Calculated properties

compound; symmetry; functional; bulk modulus [GPa]; measured
Co₄PdNi; P3m1; EAM (force field); 174; -
CoV₂S₄; C2/m; PET-OMat-S (machine-learned potential); 99; -
Ti₇Cu₃Al₄; P4mm; MACE-MPA-0 (machine-learned potential); 124; -
Zr₃Pt₂PdAlIn₂; Amm2; r²SCAN; 146; -
RhPtGe; F-43m; PBEsol; 211; -
TaNb2W2Mo; Cmmm; PBEsol; 248; -
Ta3Mo8; C2/m; PET-MAD-S 1.6 (machine-learned potential); 180; -
Ni₆CoPt; P6̄m2; MACE-MPA-0 (machine-learned potential); 211; -
Cu6BiAsTe8; Amm2; PET-OMAD-S (machine-learned potential); 55; -
NbPdGa; I4mm; PET-MAD-S 1.6 (machine-learned potential); 170; -
Pd₆AgAlGa; Fmm2; r²SCAN; 162; -
Hf₃ZrNi₄Ge₄; Pm; PET-OMat-S (machine-learned potential); 152; -
Mn₂IrSi; F4̄3m; SevenNet-l3i5 (machine-learned potential); 231; -
Ru₄Ni; Immm; PBEsol; 316; -
Mo₃PtSe₄Te₄; R3m; PET-MAD-S 1.6 (machine-learned potential); 63; -
CaSiO₃; Cmcm; rigid-ion Morse (force field); 211; CaSiO3 (cubic perovskite, Pm-3m): bulk modulus 232 GPa (extrapolated to zero pressure, with K' = 4.8, multiple-anvil P-V-T)
Ta₅Mo₄Pt; P4/mmm; EAM (force field); 209; -
Fe₄PtPd₂Ni₃; P4mm; PET-OMat-S (machine-learned potential); 179; -
CrPdAg₂; P4/mmm; r²SCAN; 118; -
MnHfAs₂; P3̄m1; PBEsol; 87; -
WPd₂Ag; P4/mmm; PBEsol; 199; -
LiLaAu2Zn2; C2/m; PBEsol; 81; -
TaNb3B4; Pm-3m; HSE06; 257; -
Sr3Mg3CdLa; I4mm; PET-MAD-S 1.6 (machine-learned potential); 24; -